Computed values

According to PBEsol, a (100) film of TiNbO4 (about 13 Å thick ({110} on the underlying tetragonal axes), with S for the outermost O) has a magnetic moment per atom of 0.04 μB/atom.
At the LDA level, a MnSiSb2(11-20) slab in P3m1, No. 156 (slab thickness = 5.9 Å) shows a magnetic moment per atom of 0.24 μB/atom.
At the optB86b-vdW level, CoCu in P-6m2, No. 187 shows a magnetic moment per atom of 0.77 μB/atom.
According to PBE, SrCu2B2O6 in I4/mcm, No. 140 (remark: not the ground state) has a magnetic moment per atom of 0.18 μB/atom.
At the PBE level, V4GaS8 in F-43m shows a magnetic moment per atom of 0.38 μB/atom. In the lab, it shows a saturation moment per atom of 0.062 μB.
According to PBEsol, an IrCo3Ni2(10-10) slab in P-3m1, No. 164 (slab thickness = 4.4 Å) has a magnetic moment per atom of 1.17 μB/atom.
According to PBEsol, EuZn3 in Fm-3m, No. 225 has a magnetic moment per atom of 1.70 μB/atom.
According to PBEsol, the (11-20) surface of PdNi2 in P-3m1 (3.9 Å film) has a magnetic moment per atom of 0.65 μB/atom.